{"formula": "non-crystalline InGaZnO4", "case": "O atom (bonded to 3 In at 2.08 to 2.13 Å), defect-free, quenched sample 6", "xc": "LAK on r²SCAN geometries", "remark": "such values missed their lab check; a learned potential made the glass", "¹⁷O C_Q [MHz]": 4.89}